Simulation summary

Calculations on CuSn3O4 (space group P4mm) (+1.5% biaxial strain in the (100) plane) with rev-vdW-DF2 yield a density of states within about 0.2 eV of the Fermi level of 0.218 states/eV per atom and a mean in-plane stress, positive in tension of 0.820 GPa. Calculations on Mg3ZnO4 (space group Pm-3m) (+1.5% shear strain between [001] and [110]) with WC (remark: doubtful) yield a hole mass (harmonic mean over directions) of 0.941 m_e. With PBEsol, we obtain for Al2SbAs (space group P-4m2) (remark: without LO-TO splitting) a highest zone-center phonon of 355 cm-1. Calculations on CdTe2Zn (space group No. 156) with revPBE yield a hole mass (harmonic mean over directions) of 0.239 m_e. With PBEsol, we obtain for Ni2Sc2SnTe (space group No. 160) (at 3 GPa) a volume of 18.0 Å³/atom. Calculations on HfSnO4 (space group P-4m2) with r²SCAN yield a volume of 11.2 Å³/atom. Calculations on Sn3P4 (space group P63/m) with LDA yield a lowest optical phonon at the zone centre (negative if imaginary) of -147.6 cm⁻¹. With MACE-MPA-0 (machine-learned potential), we obtain for CHf3N2 (space group No. 139) an elastic constant C44 of 161.0 GPa, a Poisson's ratio (Hill average) of 0.252, a longitudinal speed of sound in a polycrystal of 6.218 km/s, a transverse speed of sound in a polycrystal of 3.579 km/s and an elastic Debye temperature of 519.5 K. With SevenNet-0 (machine-learned potential), we obtain for silver cobalt oxide (space group No. 123) (at 8 GPa) (remark: not the ground state; doubtful: it relaxed to a cell whose proportions differ from the given one's by over 8%) a volume of 10.8 Å³/atom. Calculations on MgNa2Se2 (space group No. 72) (+2.4% uniaxial strain along [001]) with LDA yield a volume of 24.5 Å³/atom. With PET-OMat-S (machine-learned potential), we obtain for hcp lanthanum (+0.8% biaxial strain in the (0001) plane) an energy relative to the unstrained cell of 0.526 meV/atom and a mean in-plane stress, positive in tension of 0.272 GPa. With TPSS, we obtain for NbSi6V2 (space group No. 21) (remark: doubtful: it includes the strain energy of another functional's geometry) a formation energy of -0.55 eV/atom.